Computed values

Crystal; System; Functional; Remark; Si-F distance at the transition state (a bond that the reaction forms) [Å]; O-P distance at the transition state (a bond that the reaction forms) [Å]; Fluorine–phosphorus separation in the transition state for the bond that breaks [Å]; Silicon–oxygen separation in the transition state for the bond that breaks [Å]
a-SiO₂ surface with OH coverage of 4.1 nm⁻²; "etch step (*O)SiF3 + PF5(g) → *OPF4 + SiF4(g) (PF5 breaking the last Si-O back bond; once the site has reacted with 2 HF), Si site, reactant r(Si-F) = 1.56, 1.57, 1.57 Å and r(Si-O) = 1.60 Å, rupture of the 1.60 Å bond, A_cell = 1.45 nm²"; r²SCAN+rVV10; "one patch of a glass that a learned potential made; one site of one small amorphous model; the surface is metastable, as it has a lower form"; 1.69; 1.72; 2.00; 1.97